Formula & Case & Theory & Remark & Quadrupole coupling C_Q of ¹¹⁵In [MHz] & Field-gradient asymmetry η \\
\hline
a-InGaZnO$_{4}$ at a low density of 5.53 g/cm³ & In atom (neighbours O at 2.08, 2.13 and 2.26 Å; H at 1.69 Å; nearest metal Ga at 3.37 Å; 1.69 Å from the defect) at an O vacancy holding one H (charge -1; as H on metal; the missing O was bonded to 2 In and 1 Zn; nearest metals Zn at 1.7 Å, In at 1.7 Å, In at 2.3 Å, Zn at 3.2 Å and In at 3.3 Å) & LAK on r2SCAN geometries & such values missed their lab check, which had only other elements; a learned potential made the glass; metals trap two of the electrons, and in HSE06 such forms are almost never as stable as charge +1 & -584 & 0.55 \\